Calculated properties

| Crystal | System | Method | Remark | Result |
|---|---|---|---|---|
| bare TiN(100) slab | (cyclopentadienyl)indium adsorbed on a full inhibitor layer of aniline (bound by aniline → C6H6N* + ½ H2; 4.5 per nm²), less one molecule per cell,, 1.78 nm² surface unit cell, gas-phase pressure of 10 Pa | transition-state theory on r2SCAN+rVV10 | not checked against measurements; its electronic state is in doubt; with estimated vibrations | log10(equilibrium coverage) of the molecularly adsorbed species at 250 °C, as a fraction of sites and with reactions neglected -7.9 |
| bare amorphous HfO2 | reaction [C2H6N]* + Ru(EtCp)2 → EtCp* + [C2H6N]Ru(EtCp) (Ru(EtCp)2 = bis(ethylcyclopentadienyl)ruthenium) at a full inhibitor layer of (dimethylamino)trimethylsilane (bound by SiMe3(NMe2) → SiC3H9* + C2H6N*; 0.8 per nm²), 1.19 nm² cell | rev-vdW-DF2//r2SCAN+rVV10 | not checked against measurements; an unconfirmed saddle; one patch of a glass that a learned potential made | transition-state energy relative to the separated reactants 2.73 eV; activation energy Ea referenced to the adsorbed state 3.66 eV |
| methylated amorphous SiO2 (a model of SiOCH), with 2.8 Si-CH3 and 1.4 OH per nm², carrying the product of O-H* + MoCp2H2 → O-MoH2(C5H5)* + CpH | reaction MoH2(C5H5)* + H2 → MoH3* + CpH, 1.45 nm² cell, gas at 10 Pa | transition-state theory on r2SCAN+rVV10 | not checked against measurements; a higher saddle may lie on the way; an unconfirmed saddle; one patch of a glass that a learned potential made; the slab may have a lower form | Arrhenius activation energy of the surface reaction starting from the adsorbed state at 250 °C 0.79 eV; base-10 logarithm of the Arrhenius A factor for reaction from the adsorbed precursor state in s⁻¹ at 250 °C 12.6; log10 k_fwd (k_fwd in s⁻¹, adsorbed reactant) at 250 °C 4.9; log10 of the probability of reaction per gas-surface collision at 250 °C -25.1 |
| clean W(110) surface | reaction MoCp2H2 → C10H11Mo* + H* (by C-H scission; MoCp2H2 = bis(cyclopentadienyl)dihydridomolybdenum) at a full inhibitor layer of aniline (bound by aniline → C6H6N* + ½ H2; 2.7 per nm²), 1.48 nm² supercell | r2SCAN+rVV10 | an unconfirmed saddle; the inhibitors move aside, over an unknown barrier | Bader charge of the reacting C atom at the transition state -0.31 e; Bader charge of the reacting H atom at the transition state -0.08 e |
| bare Ru(0001) | reaction RuO4 → RuO3* + O* at a full inhibitor layer of benzenethiol (bound by PhSH → C6H5S* + ½ H2; 1.9 per nm²), 1.57 nm² cell, gas at 10 Pa | transition-state theory on optB88-vdW//r2SCAN+rVV10 | not checked against measurements; an unconfirmed saddle; its electronic state is in doubt; the inhibitors move aside, over an unknown barrier; with estimated vibrations | base-10 logarithm of the reverse rate coefficient in s⁻¹ at 250 °C 5.6; log10 of the probability of reaction per gas-surface collision at 250 °C 0.0 |
| bare Cu(111) | (cyclopentadienyl)tris(dimethylamido)hafnium adsorbed on a full inhibitor layer of butanoic acid (bound by nPrCOOH → C4H7O2* + ½ H2; 6.1 per nm²), less one molecule per cell,, 1.48 nm² cell | transition-state theory on optB88-vdW//r2SCAN+rVV10 | not checked against measurements; with estimated vibrations | log10(k_des/s⁻¹) for molecular desorption at 150 °C 10.5; log10(k_des/s⁻¹) for molecular desorption at 250 °C 12.2 |
| bare Mo(110) | MoF6 adsorbed on a full inhibitor layer of trimethoxy(propyl)silane (bound by Si(nPr)(OMe)3 → SiC5H13O2* + CH2O* + ½ H2; 2.0 per nm²), 1.54 nm² cell | optB88-vdW//r2SCAN+rVV10 | not checked against measurements; it binds more strongly between the inhibitors; the adsorbed precursor is ionized, so this holds only at about one per cell | energy of molecular adsorption, with negative values meaning bound -2.03 eV |
| β-Si3N4(0001) with 6.0 Si-H/nm² and 6.0 NH/nm² | reaction Si-H* + MoCl5 → Si-Cl* + MoHCl4, 1.50 nm² supercell | optB88-vdW//r2SCAN+rVV10 | r2SCAN+rVV10 missed its lab check on barriers | transition-state energy relative to the separated reactants 0.30 eV |